{"formula": "TiAl7", "sg": "P2/m, monoclinic", "xc": "PET-OMAD-S (machine-learned potential)", "volume [Å³ per atom]": 16.0}
{"formula": "VCrNi8", "sg": "P4/m", "case": "-1.2% biaxial strain in the (001) plane", "xc": "DFT-r2SCAN", "volume [Å³ per atom]": 10.5}
{"formula": "LiTl4Br3I2", "sg": "C2/m", "xc": "DFT-HSE06", "volume [Å³ per atom]": 39.1}
{"formula": "TiMoN", "sg": "P4/nmm, tetragonal", "xc": "DFT-PBEsol", "volume [Å³ per atom]": 11.6}
{"formula": "Mg2CrSO8", "sg": "Amm2", "xc": "PET-OMAD-S (machine-learned potential)", "volume [Å³ per atom]": 11.6}
{"formula": "Sc2N", "sg": "I41/amd", "xc": "DFT (LDA)", "volume [Å³ per atom]": 15.1}
{"formula": "CaInCl3", "sg": "Cmcm, orthorhombic", "xc": "DFT-PBEsol", "volume [Å³ per atom]": 27.3}
{"formula": "In3GaAlP5", "sg": "R3m", "xc": "PET-MAD-S 1.6 (machine-learned potential)", "volume [Å³ per atom]": 23.5}
{"formula": "Ir4P4TeSe3", "sg": "R3", "xc": "DFT-HSE06", "volume [Å³ per atom]": 16.8}
{"formula": "Mg2SiTe4", "sg": "I-42m, tetragonal", "xc": "DFT-r2SCAN", "volume [Å³ per atom]": 34.7}
{"formula": "NbTi2InB", "sg": "P4/mmm, tetragonal", "xc": "TM", "volume [Å³ per atom]": 16.2}
{"formula": "Sr3AlO", "sg": "Pm-3m, cubic", "xc": "DFT-HSE06", "volume [Å³ per atom]": 27.6}